Calculations on Mg incorporated on the In sublattice (Mg_In) (site 2 of 2) in In3Te4 (R-3m, #166) (1-in-12 replacement) with rev-vdW-DF2 (remark: doubtful) yield a density of states within about 0.4 eV of the Fermi level of 0.262 states/eV per atom.

With r2SCAN, we obtain for neutral antisite Cu on the Pd sublattice (Cu_Pd) (4-fold site) in CuO6Pd3 (Cmmm, #65) (cell size N_atoms = 30) a density of states within about 0.4 eV of the Fermi level of 0.316 states/eV per atom.

With r2SCAN, we obtain for Ni incorporated on the Pt sublattice (Ni_Pt) (next to 1 Mn and 11 Pt) in MnPt8 (I4/mmm, #139) (1-in-24 replacement) a density of states within about 0.4 eV of the Fermi level of 1.002 states/eV per atom, a spin polarisation near the Fermi level of 9.24 % and a largest spin moment on one atom of 4.106 μB.

With rMS-RPBEl, we obtain for CeGa3Ir (Fmm2, #42) a density of states within about 0.4 eV of the Fermi level of 1.478 states/eV per atom.

Calculations on a neutral As vacancy (V_As) in As2PS3Y6 (P-1, #2) (cell size N_atoms = 36) with HSE12s yield a density of states within about 0.4 eV of the Fermi level of 0.302 states/eV per atom.

With HSE06, we obtain for Lu substituting for Sc (8-fold site) in Sc3PtNi2 (P4/mmm) (1 in 12) a density of states within about 0.4 eV of the Fermi level of 0.503 states/eV per atom.

With PBEsol, we obtain for a neutral W vacancy (V_W) (site 3 of 4) in Mo7W5 (P2/m, #10) (cell size N_atoms = 24) a density of states within about 0.4 eV of the Fermi level of 0.573 states/eV per atom.

With PBEsol, we obtain for Ag13In2 (P-1, #2) a density of states within about 0.4 eV of the Fermi level of 0.277 states/eV per atom, a shear modulus (Hill average) of 30.85 GPa, a Young's modulus (Hill average) of 84.71 GPa, a Poisson's ratio (Hill average) of 0.373, a longitudinal speed of sound in a polycrystal of 3.812 km/s and a transverse speed of sound in a polycrystal of 1.716 km/s.

With MS1, we obtain for neutral antisite Pd on the Hf sublattice (Pd_Hf) in HfPd2Si2 (I4/mmm, #139) (cell size N_atoms = 25) a density of states within about 0.4 eV of the Fermi level of 0.470 states/eV per atom.

With r2SCAN, we obtain for Ir incorporated on the Co sublattice (Ir_Co) in Co2Hf5Pt (Fmmm, #69) (1-in-8 replacement) a density of states within about 0.4 eV of the Fermi level of 0.959 states/eV per atom.

With r2SCAN, we obtain for Ge incorporated on the In sublattice (Ge_In) (next to 12 Cu, 1 In and 3 Mg) in Cu8In3Mg (Cm, #8) (1-in-9 replacement) a density of states within about 0.4 eV of the Fermi level of 0.315 states/eV per atom.

Calculations on a neutral Nb-on-Ta antisite in TaNbAl2 (P4/mmm) (32-atom cell) with PBEsol yield a density of states within about 0.4 eV of the Fermi level of 0.492 states/eV per atom.

With PBEsol, we obtain for MgRh6Si4 (P-6m2) a density of states within about 0.4 eV of the Fermi level of 0.384 states/eV per atom.

Calculations on S substituting for Se in MnNi3Se4 (P-43m) (1 in 16) with optB86b-vdW (remark: doubtful: the average over energy may be far from the value at the Fermi level itself, and can even change the other way) yield a density of states within about 0.4 eV of the Fermi level of 0.647 states/eV per atom.

With TPSS, we obtain for AlCu2Ti3 (P4/mmm, #123) a density of states within about 0.4 eV of the Fermi level of 1.065 states/eV per atom.

With r2SCAN, we obtain for Al2Fe3Si (P-3m1, #164) a density of states within about 0.4 eV of the Fermi level of 0.748 states/eV per atom, a spin polarisation near the Fermi level of -54.62 % and a largest spin moment on one atom of 0.708 μB.

With MGGAC, we obtain for LaPt2PdSi2 (C2/m) a density of states within about 0.4 eV of the Fermi level of 0.453 states/eV per atom.

Calculations on Si incorporated on the As sublattice (Si_As) (site 4 of 4) in AlAs4B3 (R3m, #160) (1-in-16 replacement) with PBEsol yield a density of states within about 0.4 eV of the Fermi level of 0.064 states/eV per atom.

With r2SCAN+SOC, we obtain for the neutral H interstitial (H_i) in B2CS3Zr6 (P-1, #2) (cell size N_atoms = 36) a density of states within about 0.4 eV of the Fermi level of 0.306 states/eV per atom.

Calculations on CGaTiZr2 (Cmcm, #63) with PBEsol yield a density of states within about 0.4 eV of the Fermi level of 0.747 states/eV per atom, a highest zone-centre vibration of the computed cell of 605.6 cm⁻¹ and an energy of mixing from Ti3GaC and Zr3GaC in the Cmcm structure of 42.17 meV/atom.

With r2SCAN+SOC, we obtain for TaSi2 (tantalum disilicide) (P3_212, #153) a density of states within about 0.4 eV of the Fermi level of 0.282 states/eV per atom.

Calculations on C incorporated on the O sublattice (C_O) in IrO2 (iridium dioxide) (P4_2/mnm, #136) (12.5% C substitution) with rMS-RPBEl yield a density of states within about 0.4 eV of the Fermi level of 0.436 states/eV per atom.

With r2SCAN+rVV10, we obtain for Se8TaW3 (P-6m2, #187) a density of states within about 0.4 eV of the Fermi level of 0.220 states/eV per atom.

Calculations on YZr5Ti6Ir6 (Cm) (middle pair) with r2SCAN+D3(BJ) yield a density of states within about 0.4 eV of the Fermi level of 0.734 states/eV per atom.

Calculations on A15 Mo3Pt with optB88-vdW yield a density of states within about 0.4 eV of the Fermi level of 1.030 states/eV per atom.

Calculations on NiSb3Zr5 (P6_3/mcm, #193) with vdW-DF3-opt1 yield a density of states within about 0.4 eV of the Fermi level of 0.683 states/eV per atom.

With HSEsol, we obtain for a neutral La vacancy (site 3 of 3) in La7Ir3 (P63mc) (40-atom cell) a density of states within about 0.4 eV of the Fermi level of 0.849 states/eV per atom.

Calculations on Ti3NiAl6 (Amm2) with MVS yield a density of states within about 0.4 eV of the Fermi level of 0.638 states/eV per atom.

With r2SCAN+SOC, we obtain for a neutral Ge self-interstitial (Ge_i) in Al3GePt4Y2 (P-4m2, #115) (cell size N_atoms = 30) a density of states within about 0.4 eV of the Fermi level of 0.432 states/eV per atom.

With OFR2, we obtain for a neutral Zn-on-Sc antisite (13-fold site) in YSc2Zn (P4mm) (32-atom cell) a density of states within about 0.4 eV of the Fermi level of 1.326 states/eV per atom.

With LDA, we obtain for a neutral Mo vacancy (Vac_Mo) in MoV3 (Fm-3m, #225) (cell size N_atoms = 32) a density of states within about 0.4 eV of the Fermi level of 1.381 states/eV per atom.

Calculations on a neutral Ga vacancy (V_Ga) (site 3 of 3) in Al3As5Ga3N (Pm, #6) (cell size N_atoms = 24) with r2SCAN+D3(BJ) yield a density of states within about 0.4 eV of the Fermi level of 0.306 states/eV per atom.